DFT results

When the (100) face of In3P2Sb (Imm2) (film 8.7 angstroms in thickness) is calculated with PBE, the mean distance to the nearest neighbour is 2.609 Å, the distance between the film's outermost nuclei is 7.565 Å and the shortest distance between two atoms is 2.547 Å.
When Al substituting for Si in SiC (Imm2) (under -3% of biaxial strain in the (110) plane, 1 in 16) is calculated with PET-OMat-S+D3(BJ) (machine-learned potential), the substitution energy is 1.83 eV.
When a nanosheet of GeHfO3 is calculated with PBEsol, the ionization energy is 5.80 eV.
When a nanosheet of In2TeS is calculated with r2SCAN (remark: doubtful), the ionization energy is 5.30 eV.
We ran RPBE on the (11-20) face of CuTaO3 (R-3c) (film 10.3 angstroms in thickness) and found that its electron affinity is 4.17 eV.
When NbWSn2S8 (Cm) is calculated with optB86b-vdW, the density of states within about 0.4 eV of the Fermi level is 0.373 states/eV per atom.
We ran r2SCAN on Mg substituting for Ti (site 2 of 2) in Ti2IrPtSi4 (Pm) (1 in 8) and found that its density of states within about 0.4 eV of the Fermi level is 0.391 states/eV per atom.
When a thin (0001)-oriented layer of Mn3Ir (~8 Å thick, outermost Mn replaced by Mg) is calculated with vdW-DF-cx, the calculated band gap is 0.00 eV.